Calculated properties

Compound & Symmetry & System & Method & Remark & Result \\
\hline
monoclinic TaW$_2$Mo$_3$C$_3$ & Cm, no. 8 & neutral C vacancy (next to 4 Mo, 1 Ta and 1 W), 27-atom cell, from the pure elements & r2SCAN & doubtful: it includes the strain energy of another functional's geometry & formation energy 0.9 eV \\
rhombohedral Ba$_2$NH & R3m, no. 160 & C on the N site, 1 in 7 & r²SCAN+D3(BJ) & - & net spin moment of the cell 1 μB; largest spin moment on one atom 0.338 μB \\
PbSn2Te3 & Immm & (100) surface, 6.7 Å film & HSE06 & - & calculated band gap 0.0 eV \\
InAl3N4 & Amm2 & neutral Al-on-In antisite, 32-atom cell, from the pure elements & PET-OMat-S+D3(BJ) (machine-learned potential) & - & formation energy -3.5 eV \\
monoclinic AgGa$_2$Al$_3$(010) slab & C2/m, no. 12 & 4.3 Å film & HSE06 & - & work function 4.4 eV \\
trigonal TiSi$_2$ & P3$_2$12, no. 153 & Ag on the Si site, 1 in 18 & PET-OMat-S (machine-learned potential) & - & substitution energy 1.8 eV \\
monoclinic V$_{10}$Mn & C2/m, no. 12 & - & HISS & - & density of states within about 0.4 eV of the Fermi level 1.044 states/eV per atom \\
tetragonal LaRu$_2$Ga$_2$ & I4/mmm, no. 139 & Pd on the Ru site, 1 in 10 & PBEsol & - & substitution energy -1.5 eV \\